First-principles data

Rb3Pb2CeSe6 [C2/m, no. 12] by r²SCAN+rVV10 → Fermi-level DOS including spin-orbit effects 0.56 per eV per atom
Cs3KRu2O8 [P-3m1, no. 164] by DFT (r2SCAN) → absolute value of the nuclear quadrupole coupling constant of ruthenium 13.6 MHz, highest Ru NQR frequency 4.08 MHz
FeAl(BO3)2 [R-3, no. 148] by r²SCAN+U → largest sphere-integrated spin magnetisation 4.09 μB
Hf2Zr3TiN6 [C2/m, no. 12] by DFT (r2SCAN) → 11 component of the elastic stiffness tensor in Voigt notation 474 GPa, 12 component of the elastic stiffness tensor in Voigt notation 147 GPa, 13 component of the elastic stiffness tensor in Voigt notation 185 GPa, 22 component of the elastic stiffness tensor in Voigt notation 471 GPa, 23 component of the elastic stiffness tensor in Voigt notation 182 GPa, 33 component of the elastic stiffness tensor in Voigt notation 442 GPa
NiRhPdAl [F-43m, no. 216] by DFT (r2SCAN) → E_f -0.53 eV per atom
Mo2O3 [R-3c] by r²SCAN+U → shear modulus G 59.2 GPa, modulus of elasticity 161 GPa, negative ratio of transverse to axial strain 0.36, mass per unit volume 6.62 g/cm3, bulk modulus (K) 195 GPa, universal anisotropy 2.4
C-type Y2O3 by GW (G0W0 from r²SCAN) → theoretical band gap 6.21 eV [experimental value: band gap = 5.6 eV (cubic)]
C16H30N4O2S2 [P-1, no. 2] by r²SCAN+rVV10 → [1−10] hole mass 4.0 m₀